According to transition-state theory on rev-vdW-DF2//r2SCAN+rVV10 (no better than guessing on published processes), the initial uptake of bis(ethylbenzene)molybdenum with no inhibitor on bare Mo(110) versus α-cristobalite SiO2(101) with 4.9 single silanols per nm² (p_precursor = 10 Pa) (remark: this method missed its lab check on sticking probabilities; first steps on ideal surfaces, not a film's selectivity; the limits are for a further step that takes 1 s or no time; this approach missed its lab check on selectivity; uptake on Mo(110) may be too high; uptake on hydroxylated cristobalite may be too low) has a lower limit of log10 of the uptake rate on Mo(110) over that on hydroxylated cristobalite (150 °C) of 12.7, a lower limit of log10 of the uptake rate on Mo(110) over that on hydroxylated cristobalite (250 °C) of 11.4, a lower limit of log10 of the uptake rate on Mo(110) over that on hydroxylated cristobalite (350 °C) of 10.6, a upper limit of log10 of the uptake rate on Mo(110) over that on hydroxylated cristobalite (150 °C) of 15.1, a upper limit of log10 of the uptake rate on Mo(110) over that on hydroxylated cristobalite (250 °C) of 15.9 and a upper limit of log10 of the uptake rate on Mo(110) over that on hydroxylated cristobalite (350 °C) of 16.5.